Simulation summary

Calculations on Ge on Al's site in wurtzite AlN (P63mc) (charge 0, spin 1/2, about Cs symmetry) with r2SCAN on HSE06 geometries (remark: this charge is never the stable one) yield a net unpaired spin on all aluminum atoms combined of 0.16 electrons, a net unpaired spin on all germanium atoms combined of 0.27 electrons and a net unpaired spin on all nitrogen atoms combined of 0.57 electrons.
With r2SCAN on HSE06 geometries, we obtain for the point defect As_Al in alpha-Al2O3 (R-3c) (charge +1, spin 1/2, about C3 symmetry) (remark: this charge is never the stable one) a net unpaired spin on all aluminum atoms combined of 0.01 electrons, a net unpaired spin on all arsenic atoms combined of 0.29 electrons and a net unpaired spin on all oxygen atoms combined of 0.70 electrons.
Calculations on the F_O-Al_Si complex in alpha-quartz SiO2 (charge -1, spin 1/2, about C1 symmetry) with r2SCAN on HSE06 geometries (remark: this charge is never the stable one) yield a net unpaired spin on all aluminum atoms combined of 0.04 electrons, a net unpaired spin on all fluorine atoms combined of 0.14 electrons, a net unpaired spin on all oxygen atoms combined of 0.26 electrons and a net unpaired spin on all silicon atoms combined of 0.56 electrons.
Calculations on the V_Zn-Al_Zn complex in InGaZnO4 (P2/m) (Ga and Zn ordered in rows, charge 0, spin 1/2, about C1 symmetry) with DD-PBE0 on HSE06 geometries (remark: this charge is never the stable one) yield a net unpaired spin on all aluminum atoms combined of 0.00 electrons, a net unpaired spin on all gallium atoms combined of -0.02 electrons, a net unpaired spin on all indium atoms combined of 0.00 electrons, a net unpaired spin on all oxygen atoms combined of 1.01 electrons and a net unpaired spin on all zinc atoms combined of 0.01 electrons.
With PBEsol on HSE06 geometries, we obtain for the point defect Al_Zr in monoclinic ZrO2 (charge +1, spin 1, about C1 symmetry) (remark: a lower, rearranged state exists) a net unpaired spin on all aluminum atoms combined of -0.01 electrons, a net unpaired spin on all oxygen atoms combined of 2.07 electrons and a net unpaired spin on all zirconium atoms combined of -0.06 electrons.
Calculations on the C_i-Al_Si complex in Si (charge 0, spin 1/2, about C2v symmetry) with PBEsol on HSE06 geometries yield a net unpaired spin on all aluminum atoms combined of 0.01 electrons, a net unpaired spin on all carbon atoms combined of 0.39 electrons and a net unpaired spin on all silicon atoms combined of 0.60 electrons.
Calculations on the point defect Al_Hf in monoclinic HfO2 (P21/c) (charge +1, spin 1, about C1 symmetry) with DFT-HSE06 (remark: a lower, rearranged state exists) yield a net unpaired spin on all aluminum atoms combined of -0.01 electrons, a net unpaired spin on all hafnium atoms combined of -0.06 electrons and a net unpaired spin on all oxygen atoms combined of 2.07 electrons.